## Ba1 Ce2 O4 [Pnma, orthorhombic]
r2SCAN+U results
electrons per atom (filled shells, Ba 5p): 5.8
band centre from the valence band top (filled shells, Ba 5p): -13.86 eV
electrons per atom (filled shells, Ce 5d): 1.2
band centre from the valence band top (filled shells, Ce 5d): -4.67 eV
electrons per atom (filled shells, Ce 4f): 1.2
band centre from the valence band top (filled shells, Ce 4f): -0.59 eV